{"compound": "Ba23PbMo8O48", "space_group": "P1", "method": "r2SCANh", "theoretical bandgap energy [eV]": 3.2}
{"compound": "orthorhombic Al2Mo3O12", "method": "HSE06 hybrid DFT", "theoretical bandgap energy [eV]": 5.4}